## trigonal C2 Si1 Ta1 (space group #156), (0001) in-plane biaxial strain of -0.8%
PET-MAD-S 1.6 (machine-learned potential) results
mean atomic volume: 12.1 A^3/atom

## tetragonal Ge1 Hg2 P4 Sn1 (space group #82)
HSE03 results
mean atomic volume: 23.9 A^3/atom